With DFT-PBEsol, we obtain for the (110) surface of Ta2W (space group Cmcm) (9.4 Å film) a surface formation energy of 3.44 J/m².
With hybrid DFT (HSE06), we obtain for a (11-20)-oriented NbHfCN surface (space group P3m1) (film thickness 6.2 Å) (remark: doubtful: it includes the strain energy of another functional's geometry) a surface formation energy of 3.05 J/m².
Calculations on a (100)-oriented PtTi2 surface (space group I4/mmm) (film thickness 6.3 Å) with DFT-PBEsol yield a surface formation energy of 2.38 J/m².
Calculations on a (110)-oriented ZnZr3N surface (space group Cmcm) (film thickness 6.4 Å) with CHGNet 0.3.0 (machine-learned potential) yield a surface formation energy of 1.24 J/m².
With HISS, we obtain for the (100) surface of FePd2Cu (space group I4/mmm) (7.8 Å film) (remark: doubtful: it includes the strain energy of another functional's geometry) a surface formation energy of 1.20 J/m².
With hybrid DFT (HSE06), we obtain for a (001)-oriented Ni4CaSb2 surface (space group P42/mnm) (film thickness 9.8 Å) (remark: doubtful: it includes the strain energy of another functional's geometry) a surface formation energy of 1.30 J/m².
Calculations on the (100) surface of In2GaPSb2 (space group I-4m2) (8.7 Å film) with DFT (LDA) (remark: doubtful: it includes the strain energy of another functional's geometry) yield a surface formation energy of 0.61 J/m².
With hybrid DFT (HSE06), we obtain for a (010)-oriented Sc6Sb3AsSe2 surface (space group C2/m) (film thickness 17.7 Å) (remark: doubtful: it includes the strain energy of another functional's geometry) a surface formation energy of 0.93 J/m².
Calculations on a (110)-oriented GaAgAuSc surface (space group F-43m) (film thickness 9.2 Å) with TM (remark: doubtful: it includes the strain energy of another functional's geometry) yield a surface formation energy of 1.37 J/m².
Calculations on a (010)-oriented ordered Ga0.8Al0.2P0.6Sb0.4 surface (space group Cm) (film thickness 6.1 Å) with HSEsol+SOC (remark: doubtful: it includes the strain energy of another functional's geometry) yield a surface formation energy of 0.80 J/m².
With hybrid DFT (HSE06), we obtain for a (11-20)-oriented ordered GeS0.5Se0.25Te0.25 surface (space group R3m) (film thickness 7.8 Å) a surface formation energy of 0.13 J/m².
With DFT-PBEsol, we obtain for a (11-20)-oriented Al2CuNi3Hf2 surface (space group P3m1) (film thickness 10.2 Å) a surface formation energy of 2.28 J/m².
Calculations on a (11-20)-oriented PdY2As2 surface (space group P63mc) (film thickness 4.2 Å) with rMS-RPBEl (remark: doubtful: it includes the strain energy of another functional's geometry) yield a surface formation energy of 1.06 J/m².
With hybrid DFT (HSE06), we obtain for a (100)-oriented Sn2AuLa5 surface (space group Pbam) (film thickness 12.1 Å) (remark: doubtful: it includes the strain energy of another functional's geometry) a surface formation energy of 0.81 J/m².
Calculations on the (110) surface of Co5InAl4 (space group P4/mmm) (8.0 Å film) with DFT-PBEsol yield a surface formation energy of 2.19 J/m².
Calculations on a (10-10)-oriented NiMn5 surface (space group P-62m) (film thickness 14.8 Å) with MACE-MPA-0 (machine-learned potential) yield a surface formation energy of 2.39 J/m².